DFT results

[RPBE] TiSi2 (No. 180), C40 structure, in tension along [10-10], other stresses relaxed: tensile Cauchy stress σ at a strain of 13.2% = 20.9 GPa, tensile Cauchy stress σ at a strain of 13.6% = 21.0 GPa, tensile Cauchy stress σ at a strain of 14.1% = 21.0 GPa, tensile Cauchy stress σ at a strain of 14.5% = 20.7 GPa, tensile Cauchy stress σ at a strain of 14.8% = 20.6 GPa, tensile Cauchy stress σ at a strain of 15% = 20.3 GPa
[r2SCAN] Co (No. 194), in tension along [2-1-13], other stresses relaxed: tensile Cauchy stress σ at a strain of 7.8% = 11.1 GPa